Computed values

GaN (space group P63mc, #186), Sn substituting for Ga at a c-type threading screw dislocation (TSD), screw dislocation, b = [0001], line parallel to b, lowest-energy core configuration found, 1 defect per 10.4 Å of dislocation length; HSE06 on r2SCAN geometries (remark: the same calculation in r2SCAN missed its lab check in Si); binding energy to the dislocation (positive if they attract, Fermi level 1.36 eV above the valence band) 0.50 eV; binding energy to the dislocation (positive if they attract, Fermi level 3.07 eV above the valence band) 1.65 eV
HfO2 (space group P21/c, #14), baddeleyite-type, a < b < c setting, β = 100°, relaxed (pure) shear on the (110)[001] slip system; r2SCAN (remark: past the peak, where the crystal may have given way); strain energy (at 14% shear strain) 57.9 meV/atom
Ir(CH3NC(CH3)NCH2)(CO)2 adsorbed on the Al/Ir-terminated IrAl(110) surface; RPBE//rev-vdW-DF2 (remark: the same calculation in rev-vdW-DF2 missed its lab check); formation energy (against Ir(s), CH4(g), NH3(g), H2O(g) and H2(g)) 9.13 eV
gas-phase dissociation TaCl2(OEt) → TaCl(OEt) + Cl; PBE0-D3(BJ)//ωB97X-D3(BJ) (remark: not checked against measurements; a ground state's spin is unsure); bond dissociation energy at 0 K 4.76 eV
Si (space group Fd-3m, #227), stretched equally in all directions within (110), thickness unconstrained; r2SCAN; lowest phonon frequency (over a small supercell's wavevectors without the translations, negative if imaginary, at 14% biaxial strain) 3.99 THz
gas-phase dissociative electron attachment e⁻ + CuCl(PMe3) → CuCl⁻ + PMe3; r2SCAN-D4//ωB97X-D3(BJ) (remark: not checked against measurements); thermochemical threshold energy at 0 K 1.05 eV
NiAl (space group Pm-3m, #221), Ni vacancy; PBEsol + dilute-defect thermodynamics (remark: the same calculation in r2SCAN missed its lab check on diffusion in compounds); effective (Arrhenius) formation energy at 300 °C (stoichiometric crystal) 0.67 eV; effective (Arrhenius) formation energy at 300 °C (0.2 at.% excess Al) 0.00 eV; effective (Arrhenius) formation energy at 300 °C (0.2 at.% excess Ni) 1.00 eV
gaseous ZnH(OiPr), name: hydrido(isopropoxo)zinc; B2GP-PLYP-D3(BJ)//ωB97X-D3(BJ) (remark: not checked against measurements; the ion is at best metastable); adiabatic electron affinity -0.11 eV; anion vertical detachment energy 0.83 eV